Formula	Space group	Case	Functional	Remark	Result
BaCaPt₂Ga₂	P-3m1, no. 164	neutral calcium-on-gallium antisite (Ca_{Ga}), 24-atom cell, from the pure elements	PET-MAD-S 1.6 (machine-learned potential)	doubtful: it relaxed to a cell whose proportions differ from the given one's by over 8%	defect formation enthalpy ΔH_f 0.82 eV
K₃H₂F	I4/mmm, no. 139	neutral vacancy on the hydrogen sublattice (V_{H}), 30-atom cell, from the pure elements	r2SCAN+rVV10	-	defect formation enthalpy ΔH_f 1.23 eV
Ca₆RhPt	Amm2, no. 38	neutral vacancy on the calcium sublattice (V_{Ca}) (site 1 of 4), 24-atom cell	HISS	-	electronic density of states near the Fermi level (within about 0.4 eV) 0.490 states/eV per atom
CsBC₄N₄	I4₁/a, no. 88	-	HSEsol	-	calculated largest energy gap near the Fermi level 7.890 eV; calculated energy gap between occupied and unoccupied states 7.890 eV